When the reaction Ge-Se + HBr → Ge-Br + H-Se of one molecule with one Ge-Se bond in a-GeSe₂ (at one 2.65 Å bond picked as typical, with the attacked Ge bonded to 3 Se, and the leaving Se to 3 Ge at angles of 97° and 105° to the bond) is calculated with r2SCAN on r2SCAN+rVV10 geometries (remark: the same calculation in r2SCAN+rVV10 missed its lab check on reaction energies; a learned potential made the glass; the attacked bond doesn't fully break), the reaction energy (from the free gas and the empty glass, negative if favourable) is 0.99 eV.
We ran harmonic transition-state theory on optB88-vdW//rev-vdW-DF2 on the reaction Ru(acac)2(CO)2* → Ru(acac)(CO)2* + acac* on Al-terminated RuAl(100) precovered with 11.2 H per nm² (1.61 nm² cell, acac: acetylacetonate) (remark: the same calculation in rev-vdW-DF2 missed its lab check on clean surfaces' barriers; the saddle is mainly another motion than the bond's breaking; may be too fast, as any rise to the separated fragments isn't counted) and found that its log10 of the forward rate constant in s⁻¹ (200 °C) is 7.0, its log10 of the forward rate constant in s⁻¹ (300 °C) is 8.1 and its log10 of the forward rate constant in s⁻¹ (400 °C) is 8.8.